SiH2I2/amorphous SiO2 adsorption system, dried surface with strained, exposed silicon and 1.4 free OH per nm², coverage 0.69 per nm², reacted: split into SiHI2 (on O) and H (on Si), 1 Si-H bond opened by ωB97M-V//r2SCAN+rVV10 (remark: the same calculation in r2SCAN+rVV10 missed its lab check; one small patch, and a learned potential made the glass; the surface is metastable, as it has a lower form; other products may be lower) → E_ads for reactive adsorption from the gas phase (negative if exothermic) -2.99 eV
RuO4 adsorbed on Si(111), with one H on each top Si atom, coverage 0.87 per nm², reacted: split into Ru (on Si), 2 × OH (with H from the surface, on Si) and 2 × O (on Si), 4 Ru-O bonds opened by RPBE-D3//r2SCAN+rVV10 (remark: not checked against measurements; other products may be lower) → E_ads for reactive adsorption from the gas phase (negative if exothermic) -3.27 eV